Simulation summary

HSE06-D3//r²SCAN+rVV10 gives acetic acid adsorbed on AlN(10-10), with one OH on each top Al and one H on each top N (molecular adsorption, coverage 1.08 nm⁻²) (remark: not checked against measurements; the surface is metastable, as it has a lower form) an E<sub>ads</sub> (negative for stable adsorption) of -0.86 eV.
r²SCAN with a full core hole gives an O atom (neighbours Zn at 1.94 Å (which has 4 O), Zn at 2.00 Å (4 O), Zn at 2.09 Å (5 O), In at 2.17 Å (5 O)) in indium zinc oxide (amorphous, 1 In per 5 Zn) (quenched structure 2, no defects, broadening of 1 eV, energy axis shifted so the ZnO peak matches experiment) (remark: not checked against measurements; a learned potential made the glass) an O K-edge XAS peak cross-section (1st of 4 peaks) of 0.86 Mb, an O K-edge absorption cross section at the 2nd of 4 peaks of 0.77 Mb, an oxygen K-edge X-ray absorption cross section at peak 3 of 4 of 0.64 Mb and a peak absorption cross section σ<sub>peak</sub> at the oxygen K edge (4th peak out of 4) of 0.49 Mb.
PBEsol gives perovskite BaTiO3 with 1 Cd for Ba in 8 formula units (stress-free, space group Amm2, pseudocubic axes a ≤ b ≤ c, single domain at 0 K and fixed strain) (remark: the same calculation in r2SCAN+rVV10 missed its lab check; functionals give different space groups; the cell is polar, so this may be a frozen ferroelectric's response) a dielectric constant along a between fields of ±1 MV/cm of 172, a P<sub>a</sub>(1 MV/cm) − P<sub>a</sub>(0) of 15.13 μC cm⁻² and an energy storage density at 1 MV/cm along the a axis of 4.77 J/cm³.
r2SCAN predicts that Mg on Ga's site next to S on O's site in β-Ga2O3 (space group C2/m) (in its lowest form at each charge) (remark: the pair may not be bound; not checked against measurements) has a P<sub>min</sub> (q = -1, E<sub>F</sub> at VBM), lowest principal value of the elastic dipole tensor P<sub>ij</sub> (P > 0 for expansion) of 12.9 eV, an intermediate principal value of the force dipole tensor (elastic dipole, positive for dilation of the crystal) in the -1 charge state, E<sub>F</sub> at the valence band top of 15.3 eV and a largest principal value of the elastic dipole tensor in charge state -1 with the Fermi level at the VBM (positive for lattice expansion) of 21.4 eV.
a collision-limit estimate on PBE0-D3(BJ) gives the gas-phase reaction RhCp(CO)(OH2) → RhCp(OH2) + CO (remark: not checked against measurements) a common logarithm of an upper bound on the high-pressure-limit rate constant in s⁻¹ at 300 °C of -0.5.
HSE06 gives Pt on Al's site in alpha-Al2O3 (space group R-3c) (charge -1, spin 1, about C3 symmetry, nucleus: O with 4 Al at 1.81 to 2.01 Å, 4.23 Å from the atom with the most spin, mean of 3 alike) a ¹⁷O Fermi contact term of -2.41 MHz, an axial component of the ¹⁷O hyperfine tensor, (A∥ − A<sub>iso</sub>)/2 of -0.45 MHz, a net unpaired spin inside the atomic Voronoi polyhedron of 0.005 electrons, a spin-up minus spin-down s occupation in the atom's PAW sphere of 0.001 electrons and a l = 1 component of the spin population in the atom's PAW sphere of 0.003 electrons.
r2SCAN gives an O atom (bonded to 4 In; 3.79 Å from the defect) at interstitial H (charge -1; as a hydroxyl; nearest metals Ga at 2.7 Å, Zn at 2.7 Å, In at 2.8 Å, In at 3.0 Å and In at 3.2 Å) in amorphous In-Ga-Zn oxide (In:Ga:Zn = 10:1:1) (remark: not checked against measurements; a learned potential made the glass; it may ionize in a larger cell; metals trap two of the electrons, and in HSE06 such forms are almost never as stable as charge +1; includes a lasting rearrangement of the glass; without the cell's charged background, about 0.2 eV higher per unit of positive charge; with the core hole its sign may differ) an O 1s BE shift (initial state only) vs. mean O BE of the defect-free film of 0.17 eV and an initial-state contribution to the O 1s binding energy shift, referenced to the same atom with no defect present of 0.39 eV.
r2SCAN gives migration of the phosphorus interstitial in Al (space group Fm-3m) (remark: not checked against measurements; the barrier differs much at the rougher settings that chose the path) a migration energy for three-dimensional diffusion excluding zero-point energy of 0.22 eV and an activation barrier for 3D migration including zero-point vibrational energy of 0.21 eV.
B2GP-PLYP-D3(BJ)//ωB97X-D3(BJ) gives gaseous LaH(OEt)2 (name: diethoxohydridolanthanum) (remark: not checked against measurements) an IE_v of 8.01 eV, an ionization energy (adiabatic, cation rearranged) of 6.70 eV, an EA_vert of 0.46 eV, an adiabatic electron affinity of 0.53 eV and an anion VDE of 0.63 eV.
PBEsol ΔSCF on r²SCAN geometries predicts that Al on C's site next to Ge on C's site in C (space group Fd-3m) (charge +1, atom: C with 3 C at 1.51 to 1.53 Å and 1 Ge at 1.82 Å, 1.8 Å from the defect) (remark: such values missed their lab check; one k-point can split like atoms by about 0.3 eV) has a ΔE<sub>B</sub>(C 1s) relative to the perfect crystal of -0.50 eV.
ωB97M-V/C-PCM//B3LYP-D4 predicts that the reaction in which H<sub>2</sub>O<sub>2</sub> in water oxidizes the silicon–germanium bond of the SiGe model cluster Si(OH)<sub>3</sub>-Ge(GeH<sub>3</sub>)<sub>3</sub> (with 3 extra water molecules treated explicitly, 1 mol L⁻¹ etchant, oxidation via a multistep mechanism) (remark: this method missed its lab check; the change with temperature is unreliable; ωB97M-V's barriers for Ge and SiGe are far above those from measured etch rates) has a log10 of the reaction rate per bond in 1/s from the Eyring equation at 80 °C with 1 M etchant of -1.6.
PBEsol predicts that the solute Mn on the (110) surface of W (space group Im-3m) (unreconstructed, with the step along [1-11], on the vicinal (5 4 -1) surface with terraces 11.6 Å wide, one Mn per 8.2 Å of step, with Mn in place of a top-layer W atom at the step's foot) (remark: converged only to about 0.04 eV) has a work function minus that of the bare surface of -0.02 eV.
HSE06 on r²SCAN geometries gives an O atom (bonded to 4 In; 3.98 Å from the defect) at interstitial H (charge +1; as a hydroxyl; nearest metals Zn at 2.4 Å, In at 2.6 Å, Zn at 2.8 Å, In at 2.9 Å and In at 2.9 Å) in amorphous In-Zn oxide (In:Zn = 2:1) (remark: such values missed their lab check; a learned potential made the glass) a ¹⁷O quadrupole coupling C_Q (eQV_zz/h) of -2.71 MHz.
LAK on r²SCAN geometries gives an O atom (bonded to 2 In and 2 Zn; 3.67 Å from the defect) at interstitial H (charge -1; as H on metal; nearest metals Zn at 1.7 Å, Zn at 1.8 Å, Zn at 2.4 Å, Zn at 3.0 Å and Zn at 3.3 Å) in indium zinc oxide (amorphous, 1 In per 3 Zn) (remark: such values missed their lab check; a learned potential made the glass; it may ionize in a larger cell; usually not the lowest form at this charge) a ¹⁷O quadrupole coupling C_Q (eQV_zz/h) of 2.40 MHz.
LAK on r²SCAN geometries predicts that GaN (P63mc) with Hg on 6.25% of the Ga sites (2.7×10²¹ cm⁻³) (periodic array of neutral dopants, at the undoped r2SCAN lattice, no spin-orbit coupling) (remark: not checked against measurements; the valence band edge is ill-defined) has a doping-induced shift of the lowest level of the split valence band edge (majority spin) of -0.272 eV, a majority-spin VB edge spectral weight in the lowest split component of 30 %, a change in energy with doping of the next-to-lowest level split from the top of the valence band, for majority spin of 0.186 eV and a majority-spin spectral weight of the second-lowest level of the split valence band edge of 59 %.
PBEsol with a finer k-mesh on r²SCAN+rVV10 geometries predicts that a zero-bias junction of FE HfO<sub>2</sub>(001) (Pca2_1) with Ti-terminated TiN(111) on both sides (8 cation planes thick, rock-salt TiN strained to fit the film, abrupt single-domain model, polarization counted from cubic fluorite, with 1/2 O added and 1/2 H added for each outermost cation at its top interface) (remark: not checked against measurements) has an E<sub>up</sub> − E<sub>down</sub> per unit area of -0.34 J m-2.
r²SCAN+rVV10 gives the reaction Si-O + NH3 → Si-NH2 + H-O of one molecule with one Si-O bond in Zn<sub>2</sub>SiO<sub>4</sub> with an amorphous structure (for one 1.63 Å Si–O bond chosen for a low-energy transition state, attacked Si bonded to 4 O, leaving O bonded to 1 Si and 2 Zn at 112° and 141° to that bond) (remark: this method missed its lab check on reaction energies; a learned potential made the glass; other bonds change too; the search is unsure in glasses with a metal; the attacked bond doesn't fully break; includes a lasting rearrangement of the glass) a product-state energy with the free molecule plus empty glass as the zero of energy (negative = more stable) of 0.21 eV.
DD-r²SCAN predicts that the boron-oxygen pair (B<sub>Si</sub>–O<sub>N</sub>) in β-Si<sub>3</sub>N<sub>4</sub> (space group P6<sub>3</sub>/m) (at the N site with 3 Si neighbors (average distance 1.73 Å), spin moment 0 μB in the 0 charge state and 1 μB in the -1 charge state) (remark: one charge is never the lowest (negative U); such values missed their lab check) has a spectral width of the emission at T = 0 K (h⁺ capture, initial q = -1) of 0.92 eV.
HSE06 at r²SCAN's lattice predicts that Mn on Ga's site next to interstitial Be in wurtzite GaN (space group P63mc) (charge +2, Cs symmetry, local vibrational mode: the 3rd highest of 7, mostly of atoms other than the defect's Be, in a phonon gap) (remark: its lab check passed, but had no case like this) has a harmonic wavenumber ν̃ of 512 cm^-1.
HSE06 gives the silicon-vacancy pair (Si<sub>Y</sub>–v<sub>O</sub>) in cubic Y<sub>2</sub>O<sub>3</sub> (charge 0, spin 1/2, on the Y site with 6 O at a mean 2.28 Å, about C1 symmetry, nucleus: O with 1 Si at 1.68 Å and 3 Y at 2.41 to 2.48 Å, 1.68 Å from the atom with the most spin) (remark: this charge is never the stable one) a ¹⁷O Fermi contact term of -6.41 MHz, an axial component of the ¹⁷O hyperfine tensor, (A∥ − A<sub>iso</sub>)/2 of -7.34 MHz, an e²qQ/h for ¹⁷O of -2.51 MHz, a quadrupolar asymmetry parameter η<sub>Q</sub> of 0.40, a net unpaired spin inside the atomic Voronoi polyhedron of 0.045 electrons and a spin-up minus spin-down s occupation in the atom's PAW sphere of 0.001 electrons.
harmonic transition-state theory on r²SCAN+rVV10//rev-vdW-DF2 predicts that the reaction SiH<sub>4</sub>* + I* → SiH<sub>3</sub>* + HI* on Si-terminated tetragonal MoSi<sub>2</sub>(112) precovered with 5.6 I per nm² (cell cross-section 1.24 nm^2) (remark: the same calculation in rev-vdW-DF2 missed its lab check on clean surfaces' barriers; the surface itself rearranges; the layer rearranges into a higher form than its reference, and a lower one may exist; the search may have missed a lower arrangement of the layer) has a log10 of the forward rate constant in s⁻¹ at 200 °C, per site at unit coverages of -3.7, a log10 of the forward rate constant in s⁻¹ at 300 °C, per site at unit coverages of -0.9 and a log10 of the forward rate constant in s⁻¹ at 400 °C, per site at unit coverages of 1.0.
r2SCAN gives a missing calcium atom (v<sub>Ca</sub>) in CaF<sub>2</sub> (space group Fm-3m) (spin magnetic moments of 0 and 1 μB in charge states 0 and -1, respectively) (remark: such values missed their lab check) a lattice relaxation energy in charge state -1, starting from the relaxed structure of charge state 0 of 4.06 eV.
r²SCAN+rVV10 gives substitutional calcium on the magnesium site (Ca<sub>Mg</sub>) in ordered Mg<sub>0.5</sub>Zn<sub>0.5</sub>Se (space group P-4m2) (alloy with ordered site occupancies) a nearest-neighbour distance d<sub>NN</sub> of Ca (neighbour: Se), charge 0 of 2.77 Å and an off-centre displacement of the Ca atom at charge 0 of 0.01 Å.
RPBE on r²SCAN geometries predicts that an added Ta atom in a-NbN (relaxed from the largest voids, site-averaged) (remark: not checked against measurements; a learned potential made the glass; the glass settled further at some sites) has a heat of solution relative to bulk Ta of 0.26 eV.
PBEsol on HSE06 geometries gives the oxygen-oxygen pair (O<sub>N</sub>–O<sub>N</sub>) in h-BN (at the measured lattice, charge -1, spin 1/2, about C1 symmetry, nucleus: B with 1 O at 1.41 Å, 1 N at 1.58 Å and 1 B at 1.63 Å, with the most spin) an isotropic hyperfine parameter a for ¹¹B of 19.3 MHz, a ¹¹B anisotropic hyperfine constant b (A∥ = a + 2b) of 17.9 MHz and a net unpaired spin inside the atomic Voronoi polyhedron of 0.254 electrons.
PBE0-D3(BJ)//ωB97X-D3(BJ) gives the gas-phase dissociative ionization e⁻ + NiCl2(tmeda) → NiCl(tmeda) + Cl⁺ + 2 e⁻ (tmeda: tetramethylethylenediamine) (remark: not checked against measurements; the double hybrid and the other functionals disagree) a thermochemical threshold at 0 K of 16.67 eV.
LC-ωPBE-D3(BJ)/SMD//B3LYP-D4 predicts that the aqueous cleavage of the In-O bond of In(OH)2(H2O)-OZn(OH)(H2O)2 (a cluster model of an oxide of In, Ga, Zn or Sn, such as IGZO or ITO) by HCl (3 further explicit waters, etchant at 1 mol/L, its parts already together, an alternative to the lowest path found, a path on which the metal first binds the new group) (remark: this method missed its lab check; the metal has fewer neighbors than in many solids, so may react far more easily than its film; the metal may hold too few waters; ωB97M-V's barriers on metals are below measured ones; forms with a further bridge, which can be much lower, were left out) has a largest free energy barrier at 25 °C measured from the reactants or any preceding minimum of 32.6 kJ mol⁻¹.
r2SCAN gives an O atom (bonded to 2 In and 1 Ga; 3.36 Å from the defect) at an O vacancy holding one H (charge +1; as H on metal; the missing O was bonded to 1 In and 2 Ga; nearest metals Ga at 1.7 Å, Ga at 1.8 Å, In at 2.6 Å, Ga at 3.3 Å and In at 3.7 Å) in indium gallium oxide (amorphous, 1 In per 5 Ga) (remark: not checked against measurements; a learned potential made the glass; without the cell's charged background, about 0.2 eV higher per unit of positive charge; with the core hole its sign may differ) an O 1s BE shift (initial state only) vs. mean O BE of the defect-free film of -0.41 eV and an initial-state contribution to the O 1s binding energy shift, referenced to the same atom with no defect present of 0.05 eV.
rev-vdW-DF2//r²SCAN+rVV10 predicts that the reaction Sn(tfac)4* → Sn vacancy + Sn(tfac)4(g) (tfac = trifluoroacetylacetonate) at a top Sn atom (originally bonded to 6 F) on SnF4(001) (1.65 nm² cell) (remark: not checked against measurements; a state is an ion pair, not a neutral adsorbed molecule; a state may be metastable) has a desorption energy of the volatile etch product of 2.91 eV.
r2SCAN predicts that a freestanding (001) thin film (t = 1.28 nm) of RhSi (space group Pnma) (16 atomic planes, both surfaces ending in Si 0.93 Å above the adjacent Rh plane as cut, current in the [010] direction at 300 K, from atomic-sphere projections) has a layer-resolved ballistic conductance fraction (layer 1 from the top, Si plane) of 3.9 %, a layer-resolved ballistic conductance fraction (layer 2 from the top, Rh plane) of 9.1 %, a layer-resolved ballistic conductance fraction (layer 3 from the top, Rh plane) of 12.4 %, a layer-resolved ballistic conductance fraction (layer 4 from the top, Si plane) of 1.6 %, a layer-resolved ballistic conductance fraction (layer 5 from the top, Si plane) of 1.6 % and a layer-resolved ballistic conductance fraction (layer 6 from the top, Rh plane) of 9.8 %.
r²SCAN+rVV10 predicts that antipolar o-ZrO<sub>2</sub> (Pbca) doped with 3.12 cat.% Y and with Cl on 1.56% of the anion sites (fully relaxed, single Zr<sub>31</sub>YO<sub>63</sub>Cl SQS) has an average effective coordination number of Y of 6.9, an average bond length l<sub>av</sub> of Y of 2.288 Å, an average effective coordination number of Zr of 6.7, an average bond length l<sub>av</sub> of Zr of 2.151 Å, an average effective coordination number of O of 3.4 and an average bond length l<sub>av</sub> of O of 2.151 Å.
HSE06 predicts that substitutional gold on the tin site (Au<sub>Sn</sub>) in tetragonal rutile SnO<sub>2</sub> (charge 0, spin 1/2, about C2h symmetry, nucleus: O with 1 Au at 2.02 Å and 2 Sn at 2.09 Å, 2.02 Å from the atom with the most spin, mean of 2 alike) has a ¹⁷O Fermi contact term of -16.8 MHz, an axial component of the ¹⁷O hyperfine tensor, (A∥ − A<sub>iso</sub>)/2 of -4.03 MHz, an e²qQ/h for ¹⁷O of 9.28 MHz, a quadrupolar asymmetry parameter η<sub>Q</sub> of 0.79, a net unpaired spin inside the atomic Voronoi polyhedron of 0.021 electrons and a spin-up minus spin-down s occupation in the atom's PAW sphere of 0.002 electrons.